{"formula": "Nb4VC5", "case": "(110) film, about 9 Å thick ({321} on the underlying cubic axes), with Cr for the outermost Nb", "xc": "PBEsol", "vacuum work function [eV]": 4.45}
{"formula": "Cr₄Al", "case": "slab model of the (110) surface, about 9 Å thick ({310} on the underlying cubic axes)", "xc": "HISS", "vacuum work function [eV]": 3.80}
{"formula": "LaZnAsN (112̄0) surface", "sg": "P6₃mc, hexagonal", "case": "6.0 Å film", "xc": "GAM", "vacuum work function [eV]": 3.98}
{"formula": "BaSrPtSi", "sg": "R3m", "case": "(11-20) surface, 4.3 Å film", "xc": "r²SCAN", "vacuum work function [eV]": 2.57}
{"formula": "Ti₄RuCoCu₂ (110) surface", "sg": "P4mm, tetragonal", "case": "6.5 Å film", "xc": "r²SCAN", "remark": "doubtful", "vacuum work function [eV]": 4.40}
{"formula": "Co4NiAl5", "sg": "P4/mmm", "case": "(110) surface, 8.0 Å film", "xc": "HSEsol", "vacuum work function [eV]": 4.77}
{"formula": "IrAl₆Si₂ (101̄0) surface", "sg": "P6̄2m, hexagonal", "case": "11.5 Å film", "xc": "r²SCAN", "vacuum work function [eV]": 3.66}
{"formula": "Sc₃RuAg₂ (110) surface", "sg": "P4/mmm, tetragonal", "case": "9.2 Å film", "xc": "PBEsol", "vacuum work function [eV]": 3.78}
{"formula": "Ru2Co3Ni", "sg": "P3m1", "case": "(11-20) surface, 5.2 Å film", "xc": "r²SCAN", "vacuum work function [eV]": 4.48}
{"formula": "HfZrNb₂Sn₂ (100) surface", "sg": "I4mm, tetragonal", "case": "6.0 Å film", "xc": "SOGGA", "vacuum work function [eV]": 4.22}
{"formula": "RuRhCoAl (112̄0) surface", "sg": "P3m1, trigonal", "case": "5.4 Å film", "xc": "LDA", "vacuum work function [eV]": 4.67}
{"formula": "Pt₂NiGe₄ (112̄0) surface", "sg": "R3̄m, rhombohedral", "case": "3.9 Å film", "xc": "HSE06", "remark": "doubtful: the cells may differ in a second way, such as a distortion that only some of them made, so their differences needn't come from the stated change", "vacuum work function [eV]": 4.62}
{"formula": "TiNb₂Ru₃ (110) surface", "sg": "P4/mmm, tetragonal", "case": "8.6 Å film", "xc": "PBEsol", "vacuum work function [eV]": 4.53}
{"formula": "Ti₅Sb (010) surface", "sg": "Cmmm, orthorhombic", "case": "13.0 Å film", "xc": "r²SCAN+SOC", "vacuum work function [eV]": 4.42}
{"formula": "HfTa₂Nb₂ (101̄1) surface", "sg": "R3̄m, rhombohedral", "case": "11.7 Å film", "xc": "BEEF-vdW", "vacuum work function [eV]": 3.92}
{"formula": "MgSc₄PdCu₂ (112̄0) surface", "sg": "R3̄m, rhombohedral", "case": "7.0 Å film", "xc": "PBEsol", "vacuum work function [eV]": 3.67}
{"formula": "Ba₆NO₃F₂ (010) surface", "sg": "C2/m, monoclinic", "case": "17.6 Å film", "xc": "HSE06", "vacuum work function [eV]": 2.35}
{"formula": "Ti₂Rh₃ (001) surface", "sg": "I4/mmm, tetragonal", "case": "14.9 Å film", "xc": "HSE12", "vacuum work function [eV]": 4.12}
{"formula": "TiV₅ (100) surface", "sg": "Cmmm, orthorhombic", "case": "8.6 Å film", "xc": "rVV10", "vacuum work function [eV]": 4.91}
{"formula": "SrRh₂Sn₂ (100) surface", "sg": "P4/nmm, tetragonal", "case": "6.8 Å film", "xc": "PBEsol", "vacuum work function [eV]": 3.81}
{"formula": "HfCoAl₂ (001) surface", "sg": "Cmcm, orthorhombic", "case": "6.6 Å film", "xc": "PBEsol", "vacuum work function [eV]": 3.94}
{"formula": "Cu4Al", "case": "(110) film, about 12 Å thick ({210} on the underlying cubic axes), with Ni for the outermost Cu", "xc": "HISS", "vacuum work function [eV]": 4.45}
{"formula": "V4Pd", "sg": "Fmmm", "case": "(100) surface, 10.7 Å film", "xc": "WC", "vacuum work function [eV]": 3.59}
{"formula": "Ca₂PdAu (110) surface", "sg": "Fm3̄m, cubic", "case": "12.5 Å film", "xc": "r²SCAN+SOC", "vacuum work function [eV]": 2.82}